Compound & Symmetry & System & Method & Result \\
\hline
Ga2Al3P3Sb2 & Imm2 & - & DFT (LDA) & hole eff. mass (directional harmonic avg.) 0.196 m0 \\
TiCr5 & C2/m & -0.8% biaxial strain in the (010) plane & DFT-r2SCAN & longest Ti–neighbour distance in the first coordination sphere 2.850 Å; lattice strain Δd/d0 of the (010) planes 0.825 % \\
Zr2SnPtSe8 & P3m1 & +3% biaxial strain in the (0001) plane & HSE06+D3(BJ) & computed minimum direct band gap 0.887 eV; ΔE vs. the undeformed cell 19.05 meV atom⁻¹; average of the two in-plane principal stresses (tension taken as positive) 4.255 GPa \\
HfNi2Ge & P6_3/mmc & - & DFT-r2SCAN & near-Fermi-level density of states (DOS, window half-width ≈ 0.2 eV) 0.654 states/eV per atom \\